{"compound": "SmHoY2N4", "space_group": "P2/m", "method": "HSE", "remark": "4f levels left out", "computed smallest direct gap [eV]": 0.91}
{"compound": "La4Rh2Zn5", "space_group": "P2/m", "method": "r²SCAN", "Zn–Zn nearest-neighbor distance [Å]": 2.58, "first-neighbor distance r(Rh–Zn) [Å]": 2.68, "first-neighbor distance r(La–Rh) [Å]": 2.81}